According to r2SCAN on HSE06 geometries, a complex of substitutional O and substitutional Sn in carbon (C) (Fd3̄m) (charge -1, spin 1/2, about C1 symmetry, nucleus: C with 3 C at 1.48 to 1.50 Å and 1 Sn at 2.52 Å, with the most spin) (remark: in a test radical the isotropic part was over 25% off the all-electron value) has an isotropic ¹³C hyperfine coupling a of 194 MHz and an axial ¹³C hyperfine coupling b (A∥ = a + 2b) of 75.8 MHz.
At the PBEsol ΔSCF on r2SCAN+rVV10 geometries level, a C atom (bonded to 3 C) of intact adsorbed Sc(MeCp)3 on hydroxylated α-cristobalite SiO₂(101) (single silanols, 4.9 OH/nm²) (adsorbate coverage of 0.61 per nm²) (remark: its lab check passed, but had no case like this; partly dissociated, with a bond stretched by over 18%) shows a core-level C 1s binding energy (from the vacuum level of the adsorbate-free surface, calibrated to one measured line) of 288.76 eV.
According to r2SCAN, an In atom (bonded to 6 O; to 5 O without the defect; 3.61 Å from the defect) at interstitial H (charge +1; as a hydroxyl; nearest metals In at 2.6 Å, In at 2.7 Å, In at 2.8 Å, In at 2.9 Å and In at 2.9 Å) in amorphous In₂O₃ (remark: such values missed their lab check, which had only other elements; a learned potential made the glass) has a quadrupole coupling C_Q of ¹¹⁵In of 267 MHz and a field-gradient asymmetry η of 0.60.
According to HSE06-D3(BJ)//r2SCAN+rVV10 with a ωB97M-V cluster correction, the reaction Si-H* + AlEt3 → Si-Et* + AlHEt2 (ligand's swap with surface hydrogen) on Si(100)-(2×1), with one H on each dimer atom (1.18 nm² cell) (remark: not checked against measurements) has an activation barrier (from the adsorbed state) of 1.06 eV, a transition-state energy (relative to the separated reactants) of 0.32 eV, a reverse barrier (from the adsorbed products) of 1.10 eV and an overall barrier (largest rise from any state to a later one, desorption included) of 1.06 eV.
According to BEEF-vdW on rev-vdW-DF2 geometries, an ordered monolayer of the phosphonic acid C11H23O3P (R-PO(OH)2 → RPO3H* + H*, R = undec-10-enyl, H* on a surface anion) on clean monoclinic WO₃(001) (packing density 1.84 molecules/nm², 1 per supercell) (remark: not checked against measurements; protons moved, so the layer isn't quite the equation's product) has a reaction energy per molecule (from the uncoated surface and the gas, negative if favourable) of -2.17 eV.
According to PBEsol ΔSCF on r2SCAN+rVV10 geometries, a surface O atom (bonded to Ti, and to Ti of the adsorbate; 0.3 Å above the adsorbate-free surface's top heavy atom) beside the adsorbed product of the step O-Ti(OEt)3* + H2O → O-Ti(OH)(OEt)2* + EtOH (earlier: Ti(OEt)4 monomer binds at O-H and loses OEt as EtOH) on hydroxylated anatase TiO2(001), with 4.7 terminal OH per nm² (coverage 0.78 per nm²) (remark: its lab check passed, but had no case like this; the real surface's full reconstruction is left out; the product may have lower forms) has a core-level O 1s binding energy (from the vacuum level of the adsorbate-free surface, calibrated to one measured line) of 535.42 eV and a core-level O 1s binding-energy shift (relative to the substrate's own line) of -0.27 eV.
At the DD-PBE0 on HSE06 geometries level, Si on Zr's site next to Ti on Zr's site in monoclinic ZrO2 (P21/c) (charge -1, spin 1/2, about C1 symmetry, nucleus: Zr with 7 O at 2.06 to 2.29 Å, 3.34 Å from the atom with the most spin) (remark: hardly checked against measurements for such a metal; the isotropic part lacks core polarization) shows an axial ⁹¹Zr hyperfine coupling b (A∥ = a + 2b) of 0.36 MHz.
According to ωB97X-D3(BJ), the formation of IrOCl₃ and N₂ from IrCl₃ and N₂O by gas-phase O-atom transfer has an activation entropy at 298 K and 1 bar (from separated reactants, triplet path) of -139.6 J/(mol K) and a zero-point contribution to the activation enthalpy (from separated reactants, triplet path) of -4.6 kJ/mol.
At the r2SCAN ΔSCF on r2SCAN+rVV10 geometries level, a Cl atom (in AlCl2; bonded to Al) of the adsorbed product of the step O-H* + AlCl3 → O-AlCl2* + HCl on amorphous HfO2 with 6.7 OH per nm² (coverage 0.84 per nm²) (remark: its lab check passed, but had no case like this; one small patch, and a learned potential made the glass; the product may have lower forms) shows a core-level Cl 2p3/2 binding energy (from the vacuum level of the adsorbate-free surface, calibrated to one measured line) of 203.49 eV.
At the RPBE at r2SCAN's lattice level, interstitial H next to interstitial H in alpha-SnO (P4/nmm) (charge 0, C4v symmetry) shows a bond length H-H (at the defect) of 0.755 Å.
According to optB86b-vdW on r2SCAN geometries, vacancy-mediated Sb diffusion in cobalt disilicide (CoSi₂) (Fm3̄m) (Si-substitutional, in a pair with V_Si, rich limits at Δμ_i = 0 or zero vacancy formation energy, whichever is reached first, without other compounds) (remark: the same calculation in r2SCAN missed its lab check; an upper bound; diffusion in real samples may be far faster) has an activation energy of diffusion with equilibrium vacancies (Co-rich) of 2.78 eV and an activation energy of diffusion with equilibrium vacancies (Si-rich) of 3.45 eV.
According to HSE06-D3(BJ)//r2SCAN+rVV10, the etch step (*C)3SiH + H2O2(g) → (*C)2SiH(OH) + *C(OH) (H2O2 breaking the Si-C back bond) on 4H-SiC(0001) with a monolayer of H (one on each outermost Si atom) (0.98 nm² surface cell) (remark: r2SCAN+rVV10 missed its lab check on barriers; a higher saddle may lie on the way; a lower path may exist; a structure isn't fully relaxed; on the hexagonally stacked one of this polytype's two terraces; other bonds change too; the saddle covers only part of the step; the saddle may be that of another motion) has an activation barrier (from an intermediate) of 5.75 eV, a transition-state energy (relative to the separated reactants) of 1.29 eV and a reverse barrier (from an intermediate) of 6.08 eV.
According to RPBE at r2SCAN's lattice, a complex of N substituting for O and Ta substituting for Sn in cassiterite (tin(IV) oxide) (Cs geometry, charge q = 0) has a bond length N-Ta (at the defect) of 1.902 Å.
At the PBEsol ΔSCF on r2SCAN+rVV10 geometries level, a surface Y atom (bonded to 5 O, and to 2 O of the adsorbate; 1.4 Å below the adsorbate-free surface's top heavy atom) beside reacted acetylacetone (enol) (split into C5H7O2 (on Y) and H (on O)) on hydroxylated bixbyite Y₂O₃(111) surface with 3.1 bridging OH groups per nm² (adsorbate coverage of 0.52 per nm²) (remark: its lab check passed, but had no case like this; its calibration, in a metal, may not carry over; other products may be lower; less sure for a transition metal in a compound) shows a core-level Y 3d5/2 binding energy (from the vacuum level of the adsorbate-free surface, calibrated to one measured line) of 160.46 eV.
At the harmonic transition-state theory on optB88-vdW//rev-vdW-DF2 level, the reaction Ni(acac)2* → Ni(CH3C(O)CC(CH3)O)(acac)* + H* on Al/Ni-terminated NiAl(110) precovered with 11.0 H per nm² (1.64 nm² cell, acac: acetylacetonate) (remark: the same calculation in rev-vdW-DF2 missed its lab check on clean surfaces' barriers; may be too fast, as any rise to the separated fragments isn't counted) shows a log10 of the forward rate constant in s⁻¹ (200 °C) of -11.8, a log10 of the forward rate constant in s⁻¹ (300 °C) of -7.6, a log10 of the forward rate constant in s⁻¹ (400 °C) of -4.7 and a log10 of the reaction probability per collision from the gas (300 °C, if the layer doesn't block it) of -8.7.
According to PBEsol, Mg substituting for Ir at the Σ5 (310)[001] symmetric tilt grain boundary in IrAl with the CsCl structure (area per solute atom of 0.85 nm²) (remark: not checked against measurements) has a Rice-Wang change in the work of separation per solute atom (negative if embrittling) (solute at its most stable site on either fracture surface) of -1.45 eV.